Calculated properties

Compound & Space group & Method & Result \\
\hline
BiInSbO6 & No. 102 & DFT-r2SCAN & interband ε2 (3 eV) 1.4; interband ε2 (5 eV) 1.7 \\
Ta2Rh5Ge & Pbam & DFT-r2SCAN & interband ε2 (0.5 eV) 31; interband ε2 (0.75 eV) 32; interband ε2 (1 eV) 27; interband ε2 (1.25 eV) 25; interband ε2 (1.5 eV) 24; interband ε2 (2 eV) 23 \\